Computed values

ordered Sn0.75Si0.25O2 (P3); MACE-MPA-0+D3(BJ) (machine-learned potential) (remark: doubtful: the cell and its end members may not have kept one structure); alloy formation enthalpy from the P6322 parent compounds SiO2 and SnO2: 14.06 meV atom⁻¹